First-principles data

At the r2SCAN+rVV10 level, the reaction O-H* + Hf(MeCp)2Me(OMe) → O-Hf(MeCp)2(OMe)* + CH4 (Hf(MeCp)2Me(OMe) = methoxo(methyl)bis(methylcyclopentadienyl)hafnium) at a full inhibitor layer of bis(dimethylamino)dimethylsilane (bound by SiMe2(NMe2)2 + H* → SiC4H12N* + C2H7N; 2.1 per nm²) on amorphous SiO2 with 4.1 OH per nm² (1.45 nm² cell) (remark: one patch of a glass that a learned potential made; the slab has a lower form) shows a partial charge of the reacting O atom at the transition state from Bader analysis of -1.51 e, a partial charge of the reacting H atom at the transition state from Bader analysis of 0.41 e, a partial charge of the reacting Hf atom at the transition state from Bader analysis of 2.29 e and a partial charge of the reacting C atom at the transition state from Bader analysis of -0.47 e.